According to DLPNO-CCSD(T)/CBS//B3LYP-D4 plus ωB97M-V/SMD solvation, the aqueous cleavage of the Si-N bond of SiF3-NHSiH3 (a cluster model of silicon nitride) by NH3 (3 further explicit waters, etchant at 1 mol/L, associative path) (remark: this method missed its lab check) has a relative Gibbs energy of the pre-reactive complex (25 °C, separated reactants as zero) of 51.2 kJ/mol, a G(first intermediate, adduct) − G(separated reactants) at 25 °C of -24.9 kJ/mol, a G_rel of the 2nd TS (H transfer, 25 °C, reference: reactants at infinite separation) of 11.8 kJ/mol, a free energy of intermediate 2 (an adduct) with respect to the isolated reactants at 25 °C of -8.7 kJ/mol, a ΔG(isolated reactants → TS3) at 25 °C with the Si-N bond forming in TS3 of 24.1 kJ/mol and a Gibbs free energy of the third intermediate (adduct) relative to the separated reactants at 25 °C of -28.9 kJ/mol. At the r²SCAN + Boltzmann transport with a constant relaxation time level, LuPdSn (P-62m) (structure optimized with r2SCAN) (remark: this method missed its lab check on Hall coefficients for a constant mean free path; so anisotropic that a polycrystal's value can lie far from the mean) shows a normal Hall coefficient at 295 K (low field along a, negative for n-type conduction) of 1.84 ×10⁻¹⁰ m³/C, an ordinary Hall resistivity per unit field ρH/B at 295 K for weak B along c (negative for electron-like conduction) of 31.7 ×10⁻¹⁰ m³/C and a low-field ordinary Hall constant at 295 K, averaged over field directions (positive if hole-like) of 11.8 ×10⁻¹⁰ m³/C.